Computed values

Ta₃Pd₂ [I4/mmm, No. 139] by PET-OMAD-S (machine-learned potential) → isotropic shear modulus μ (Hill approximation) 58.19 GPa, Young's modulus (Voigt–Reuss–Hill average) 159.1 GPa, second-order elastic constant C11 247.7 GPa, second-order elastic constant C12 212.3 GPa, second-order elastic constant C13 152.1 GPa, second-order elastic constant C33 269.2 GPa
Ta₃W₂Co [Cmmm, No. 65] by PET-OMat-S (machine-learned potential) → isotropic shear modulus μ (Hill approximation) 80.96 GPa, Young's modulus (Voigt–Reuss–Hill average) 216.5 GPa, VRH Poisson's ratio 0.337, longitudinal wave speed c_L in a polycrystal 4.475 km/s, speed of sound (shear waves, polycrystal) 2.217 km/s, Debye temperature derived from elastic moduli 292.3 K